SiO₂(101) (α-cristobalite, 4.9 single silanols/nm²), band of the Hf-Cl stretch of Cl bonded to Hf (2 modes per cell) at the reacting site after the step O-HfCl3* + MeNH2 → O-HfCl2(NHMe)* + HCl (earlier: HfCl4 binds at O-H and loses Cl as HCl), slab model with a cell area of 1.6 nm²
functional: DFT-PBEsol
remark: not checked against measurements; another conformer than in r2SCAN+rVV10; the product may have lower forms; less sure, as it couples to atoms that were held; rough, from few k-points
infrared band strength per cell, summed over the two in-plane axes: 41 km/mol